Calculated properties

## Al$_2$SbAs (P$\bar{4}$m2, No. 115), iodine-on-arsenic substitution (I$_\text{As}$), chemically ordered alloy
DFT-HSE06 results
remark: a further charge may be stable
upper limit of the stable charge-state range: 2 e
lowest stable charge state: 0.00 e

## cubic lanthanum sesquioxide (Ia$\bar{3}$, No. 206), interstitial silver atom (Ag$_\text{i}$)
DD-RSH-CAM results
remark: a further charge may be stable; a lower state may be missing; the carriers may be the host's own; this method missed its lab check
upper limit of the stable charge-state range: 3 e
lowest stable charge state: -1 e

## luzonite Ga3AlAs4 (P-43m), interstitial Ag, an ordered alloy
DD-RSH-CAM results
remark: a lower state may be missing; this method missed its lab check
upper limit of the stable charge-state range: 1 e

## GaAlSb2 (P-4m2), Ir on Al's site, an ordered alloy
DFT-HSE06 results
remark: a lower state may be missing
upper limit of the stable charge-state range: 1 e